We ran rev-vdW-DF2 on monoclinic In2GaTeSe2 in Cm, no. 8 (ε_[100] = -3%, uniaxial) and found that its V/N is 30 Å^3/atom.

When Mg2Pb2S3Se in Cmm2 is calculated with PBEsol, the formation energy per atom is -0.8 eV atom⁻¹.

We ran r²SCAN+rVV10 on trigonal In4Al2N3Sb3 in P3m1, no. 156 (external pressure of 1 GPa) and found that its volume change is -1.793 %.

We ran PBEsol on trigonal BaMg2P2O8 in P-3, no. 147 (remark: doubtful) and found that its harmonic mean of the directional hole effective masses is 6.095 m₀.